DFT results

crystal & system & theory & remark & result \\
\hline
ZnO (P63mc) with Be on 2.78% of the Zn sites (1.2×10²¹ cm⁻³) & periodic array of neutral dopants, at the undoped r2SCAN lattice, no spin-orbit coupling & r²SCAN & not checked against measurements & ΔE_VBM (doped minus undoped, host cores aligned) -0.040 eV; fraction of spectral weight preserved at the valence band edge 93 %; Be character at the top of the valence band 0.0 %; change in CBM energy due to doping, with the host atom cores as reference 0.017 eV; spectral weight retained by the conduction band edge 100 %; proportion of the CBM wavefunction residing on Be 0.8 % \\
GaN (P63mc) with Ge on 1.39% of the N sites (6.1×10²⁰ cm⁻³) & periodic array of neutral dopants, at the undoped r2SCAN lattice, no spin-orbit coupling & TASK on r2SCAN geometries & not checked against measurements & ΔE_VBM (doped minus undoped, host cores aligned) -0.063 eV; fraction of spectral weight preserved at the valence band edge 77 %; Ge character at the top of the valence band 0.7 %; valence band edge spin splitting (minority minus majority) 0.012 eV; change in CBM energy due to doping, with the host atom cores as reference 0.051 eV; spectral weight retained by the conduction band edge 96 % \\